Formula	Symmetry	Case	Theory	Remark	Result
GaMo2C MAX phase	P63/mmc	+1% [1-100] uniaxial strain	DFT-r2SCAN	-	electronic DOS in a window of about ±0.2 eV centered on the Fermi energy 0.542 states/eV per atom; energy relative to the unstrained structure 0.828 meV atom⁻¹; stress along the uniaxial loading direction (positive for tension) 2.049 GPa
Ti3Co	Immm	-	r2SCAN-L	-	volume 15 Å³/atom
RaS2	C2/c	(001) in-plane biaxial strain of +1.6%	DFT-r2SCAN	without LO-TO splitting	highest phonon wavenumber at q = 0 (without LO–TO splitting) 473 cm⁻¹
Ru6Mo2CrSi3	Immm	-	DFT (LDA)	doubtful: it includes the strain energy of another functional's geometry	heat of formation -0.2 eV/atom